Cu₃Mn₄LuO₁₂ in No. 204 was studied in r2SCAN, where its formation energy equals -1.88 eV/atom. Within PBEsol, anti-CdI2-type dititanium oxide is found to have a formation energy of -1.93 eV/atom. Within SCAN+rVV10, ZrSe2 in R-3m is found to have a formation energy of -1.52 eV/atom. Ti₂Sc₂O₇ in No. 227 was studied in r2SCAN, where its formation energy equals -3.53 eV/atom. Sn₄AuPd₅ in No. 71 was studied in MACE-MPA-0 (machine-learned potential), where its formation energy equals -0.42 eV/atom. CsRb3P2F10 in Pmm2 was studied in PBEsol, where its formation energy equals -2.55 eV/atom. Within PET-OMAD-S (machine-learned potential), Sn₃Ag₄Ba₂As in No. 115 is found to have a formation energy of -0.40 eV/atom. Co6Cu2AgAl6 in Fmmm was studied in PBEsol, where its formation energy equals -0.24 eV/atom. Cu6Sn in R-3m was studied in r2SCAN, where its formation energy equals 0.06 eV/atom. WTiSi₄ in No. 129 was studied in r2SCAN, where its formation energy equals -0.33 eV/atom. Within RPA@r2SCAN, Ni₈AuPdV₂ in No. 115 (remark: doubtful: it includes the strain energy of another functional's geometry) is found to have a formation energy of -0.06 eV/atom. Within r2SCAN, Zr4Ti3Al5V4 in I4mm (remark: doubtful: it includes the strain energy of another functional's geometry) is found to have a formation energy of -0.21 eV/atom. CaClI in No. 12 was studied in rev-vdW-DF2, where its formation energy equals -2.29 eV/atom. C₄H₆N₂O₂Ge in No. 59 was studied in r2SCAN+D3(BJ), where its formation energy equals -0.38 eV/atom. CsIBr₆ in No. 12 was studied in LAK (remark: doubtful: it includes the strain energy of another functional's geometry), where its formation energy equals -0.76 eV/atom. Within LDA, BiMnF6 in R-3 (remark: doubtful: it includes the strain energy of another functional's geometry) is found to have a formation energy of -2.50 eV/atom. Within r2SCAN, Cd4SnSe2Te3 in R-3m is found to have a formation energy of -0.45 eV/atom. Within r2SCAN, AgAu₂Y₃Cd₂Mg in No. 40 is found to have a formation energy of -0.64 eV/atom. Within WC, Ni₆PdFe₅ in No. 71 (remark: doubtful: it includes the strain energy of another functional's geometry) is found to have a formation energy of -0.05 eV/atom. Within HSE06+D3(BJ), Pt₃NbS₃Se₅ in No. 156 is found to have a formation energy of -0.58 eV/atom. Within MACE-MPA-0+D3(BJ) (machine-learned potential), ZrLi₂Br₆ in No. 162 is found to have a formation energy of -1.77 eV/atom. Within MS1, Ta₆S in No. 2 (remark: doubtful: it includes the strain energy of another functional's geometry) is found to have a formation energy of -0.22 eV/atom. Within PBEsol, Ru₂Zr₂La in No. 139 is found to have a formation energy of -0.28 eV/atom. FeV₃Sc₂ in No. 194 was studied in HSE06, where its formation energy equals 0.31 eV/atom. Within PET-OMat-S (machine-learned potential), Ti2FePd9 in P4/mmm is found to have a formation energy of -0.47 eV/atom. Within HSE06, Fe₂WMoAs₄ in No. 6 is found to have a formation energy of -0.13 eV/atom. FeUS₃ in No. 63 was studied in HSE06 (remark: doubtful: it relaxed to a cell whose proportions differ from the given one's by over 8%), where its formation energy equals -1.53 eV/atom. ordered Sn₀.₂₅Ge₀.₇₅Se in No. 166 was studied in WC (remark: doubtful: it includes the strain energy of another functional's geometry), where its formation energy equals -0.33 eV/atom. Within r2SCAN, NiHfGe in No. 189 is found to have a formation energy of -0.72 eV/atom. ReMoTe₄ in No. 187 was studied in r2SCAN (remark: doubtful: it includes the strain energy of another functional's geometry), where its formation energy equals -0.07 eV/atom. CaBaSbBr in No. 166 was studied in HSE06 (remark: doubtful: it includes the strain energy of another functional's geometry), where its formation energy equals -1.70 eV/atom. Within r2SCAN, TiHfP in No. 189 is found to have a formation energy of -1.18 eV/atom.